Simulation summary

DFT-PBEsol gives Ti on Ga's site in β-Ga2O3 (space group C2/m) (octahedral Ga site, charge +1) an on-site IFC of Ti (softest axis) of 18.0 eV/Å², a Ti self-force constant in the principal direction of intermediate stiffness of 20.8 eV/Å² and a Ti self-force constant along the stiffest principal axis of 24.7 eV/Å².
PBEsol ΔSCF on r2SCAN+rVV10 geometries gives a W atom (bonded to 5 Cl, and to O of the surface) of intact adsorbed WCl5 on (2×2) phase of fcc-site O on Ir(111) at 1/4 ML coverage (0.98 nm⁻² coverage) (remark: not checked against measurements; a bond of the surface opens; less sure for a transition metal in a compound) a W 4f7/2 binding energy shift relative to W bonded to 6 F in gas-phase WF6, with the work function of the adsorbate-free surface added of -6.37 eV.
DD-r2SCAN predicts that a vacancy of O in alpha-quartz SiO2 (space group P3221) (net spin 0 μB at charge +2 and 1 μB at charge +1) (remark: one charge is never the lowest (negative U); such values missed their lab check) has a reorganisation energy λ for q = +2, starting at the q = +1 equilibrium geometry of 2.43 eV and a reorganisation energy λ for q = +1, starting at the q = +2 equilibrium geometry of 3.05 eV.
ωB97M-V/SMD//B3LYP-D4 with no outer waters gives the monocation [CuI(H2O)4]⁺ in water solution (square pyramidal, doublet) an intrinsic atomic orbital (IAO) charge of the Cu atom of 1.32 e, an intrinsic atomic orbital (IAO) partial charge of the I ligand of -0.65 e, a mean IAO fragment charge per aquo ligand of 0.08 e, a charge of the most positive hydrogen atom in the intrinsic atomic orbital basis of 0.444 e and a spin density condensed to the copper atom of 0.69.
PBE0-D3(BJ)//ωB97X-D3(BJ) predicts that the gas-phase dissociative ionization e⁻ + NbO(OMe)2 → Nb(OMe)2⁺ + O + 2 e⁻ (remark: not checked against measurements) has a thermochemical reaction threshold ΔE(0 K) of 13.73 eV.
RPBE at r2SCAN's lattice predicts that the hydrogen-scandium pair (H_i–Sc_Hf) in ordered Hf0.5Zr0.5O2 (space group #7) (polar orthorhombic phase, Hf and Zr in alternate (001) planes, charge 0, C1 symmetry, local vibrational mode: the highest of 3, mainly a stretch of O-H) has a mode frequency (harmonic) of 3530 cm^-1.
LAK ΔSCF on r2SCAN geometries gives an O atom (of a hydroxyl; neighbours Ga at 1.87 Å (which has 4 O), Zn at 2.09 Å (4 O), Zn at 2.09 Å (4 O); H at 1.000 Å; 1.0 Å from the defect) at interstitial H (charge +1; as a hydroxyl; nearest metals Ga at 2.5 Å, Zn at 2.5 Å, Zn at 2.5 Å, Zn at 2.6 Å and Ga at 3.0 Å) in amorphous InGaZnO4 (a-InGaZnO4) (remark: a learned potential made the glass; without the cell's charged background, about 0.2 eV higher per unit of positive charge) a XPS chemical shift ΔEb of the O 1s level relative to its mean in the defect-free film of 2.20 eV.
ωB97X-D3(BJ) predicts that gaseous NbF5(AsH3) (name: (arsine)pentafluoroniobium) has a zero-point energy correction of 0.991 eV.
r2SCAN+rVV10 predicts that the etch step (*Si)3Si(CH3) + H2O(g) + H2O(g) → (*Si)2Si(CH3)(OH) + *SiH + H2O(g) (H2O breaking the Si-Si back bond, with a second H2O as the proton's relay) on CH3-functionalized silicon (111) with a single Si-CH3 bond at each outermost atom (computational cell spanning 1.15 nm² in the surface plane) has an outward dipole difference per cell, μ_final − μ_initial, between the surfaces after and before the step, with any gaseous product desorbed of -0.14 e Å.
DFT-HSE06 gives a titanium interstitial (Ti_i) in 4H-SiC (space group #186) (4H polytype, charge +2, spin 1, about C3v symmetry, nucleus: Ti with 6 C at 2.09 to 2.34 Å and 6 Si at 2.22 to 2.53 Å, part of the defect and with the most spin) a net spin within the atom's Voronoi cell of 1.151 electrons, a net s-electron spin within the atom's projector augmented-wave sphere of 0.010 electrons, an integrated p spin density inside the atomic PAW sphere of 0.015 electrons and an atomic d spin population ρd (PAW sphere) of 1.144 electrons.
DFT-HSE06 gives near-interfacial V_O in an amorphous ZrO2/Al2O3 bilayer, both layers amorphous (d = 5.2 Å from interface 2 into a-Al2O3, local coordination 3 × Al) (remark: one site in one model; a lower structure may be missing; this method missed its lab check) a Hubbard U of the defect level, U_eff, with q = +1 as the middle charge state of -0.58 eV.
scalar-relativistic r2SCAN gives a pair of neutral Mn and In atoms in vacuum (lowest state found, positive when the dipole vector (− to +) points toward In) a net electric dipole at a pair distance of 0.7 Å of -1.30 D, a net electric dipole at a pair distance of 0.8 Å of -1.33 D, a net electric dipole at a pair distance of 0.9 Å of -1.32 D, a net electric dipole at a pair distance of 1 Å of -2.20 D, a net electric dipole at a pair distance of 1.1 Å of -1.74 D and a net electric dipole at a pair distance of 1.2 Å of -2.02 D.
rev-vdW-DF2 gives solid In(C4H10NO)(Me)2 (C4H10NO has SMILES CNCCC[O-]) (molecular crystal, space group P21, 2 formula units per primitive cell, hypothetical packing copied from the Ga analogue) (remark: the real compound may be bridged, and far less volatile) a volumetric mass density of 1.709 g/cm³, a lattice parameter along the unique axis of 7.245 Å and a lowest optical phonon frequency at Γ of 38 cm^-1.
transition-state theory on r2SCAN+rVV10 gives one HCl molecule in amorphous porous organosilicate (SiCOH) with a 2:3 molar ratio of methyl groups to silicon (Si27C18O45H54 structural model) (at one supercell's bottleneck, with a closest H–O contact of 2.56 Å and its centre 2.63 Å from the nearest atom of the empty host) (remark: not checked against measurements; the glass is a bond-switching model; a lower path may be missing; uncertain by an order of magnitude or more; a real film may be far more permeable) a base-10 logarithm of the gas permeability of that cell in mol/(m·s·Pa) at 200 °C in the dilute limit of -11.7 and a base-10 logarithm of the gas permeability of that cell in mol/(m·s·Pa) at 400 °C in the dilute limit of -12.1.
r2SCAN-D4//ωB97X-D3(BJ) gives the gas-phase reaction SiCl3(CH2CH2CH3) + SiH(OSiH3)3 → Si(OSiH3)3(SiCl2(CH2CH2CH3)) + HCl (second reactant: a molecular model of a hydride; surface modeled: silica) (remark: not checked against measurements) a heat of reaction ΔH at 298 K of 102.2 kJ mol⁻¹.
rev-vdW-DF2//r2SCAN+rVV10 predicts that an inhibitor layer of pivalic acid (bound by tBuCOOH → C5H9O2* + ½ H2) on bare TiN(100) (1.78 nm² cell) (remark: r2SCAN+rVV10 missed its lab check on layers' densities and losses; its electronic state is in doubt) has a differential reaction energy per molecule between coverages of 3.4 and 3.9 nm⁻² of -0.47 eV and a differential reaction energy per molecule between coverages of 3.9 and 4.5 nm⁻² of 0.69 eV.